First-principles data

compound  symmetry  functional  result
RbOH  Cmc21, No. 36  r²SCAN  shear elastic modulus 13 GPa; tensile modulus 33 GPa
Pd3Ag  P63/mmc  r²SCAN  average volume per atom 15.5 Å³/atom
Sn4MgSe5  R-3m, No. 166  r2SCAN+rVV10  shear elastic modulus 31 GPa; tensile modulus 78 GPa
La2Se3  I-42d, No. 122  r2SCAN+rVV10  shear elastic modulus 33 GPa; tensile modulus 83 GPa